We ran B3PW91 on vacancy-ordered double perovskite Cs2PbCl6 [Fm-3m] and found that its calculated band gap Eg is 2.78 eV.
When Sc4LiCu [Cmmm] is calculated with LDA, the calculated band gap Eg is 0.00 eV.